Within r2SCAN ΔSCF on r2SCAN+rVV10 geometries, a surface Ti atom (bonded to 7 Si, and to N of the adsorbate; 0.1 Å above the adsorbate-free surface's top heavy atom) beside reacted Ti(NEtMe)4 (split into C9H24N3Ti (on Si and Ti) and C3H8N (on Ti)) on bare TiSi<sub>2</sub> (001) substrate (C54 phase) (θ = 0.64 nm⁻²) (remark: its lab check passed, but had no case like this; the thin slab distorts; the surface is metastable, as it has a lower form; its calibration, in a metal, may not carry over; other products may be lower) is found to have a Ti 2p3/2 core-level binding energy (CLBE, Fermi-level reference, aligned to one measured peak) of 453.94 eV.
A surface Ti atom (bonded to 5 N, and to Cl of the adsorbate; 0.1 Å above the adsorbate-free surface's top heavy atom) beside the adsorbed product of the step BCl3 → BCl2* + Cl* on bare TiN (100) substrate (θ = 0.86 nm⁻²) was studied in r2SCAN ΔSCF on r2SCAN+rVV10 geometries (remark: its lab check passed, but had no case like this; its calibration, in a metal, may not carry over; the product may have lower forms), where its Ti 2p3/2 core-level binding energy (CLBE, Fermi-level reference, aligned to one measured peak) equals 455.26 eV.